First-principles data

crystal & case & method & remark & +1/0 CTL referenced to the 4H-SiC VBM [eV] & +1/0 ionization level below the CBM of 4H-SiC [eV] & E_t − E_v (+1/0), a-SiO2 [eV] & thermodynamic transition level (+1/0), energy below the conduction band minimum of amorphous SiO2 [eV] & 0/-1 CTL referenced to the 4H-SiC VBM [eV] & 0/-1 ionization level below the CBM of 4H-SiC [eV] \\
\hline
a Si vacancy near the interface of SiO2 on the polar faces of 4H-SiC (model 4) & 6.4 Å into the 4H-SiC from interface 2, the C face, (000-1), of 4H-SiC against SiO2, at a site bonded to 4 C & HSE06 hybrid DFT & one site in one model; the defect moves or rebonds away from this site; a broken-symmetry spin state; this method missed its lab check & 1.98 & 1.15 & 4.52 & 2.95 & 2.15 & 0.99 \\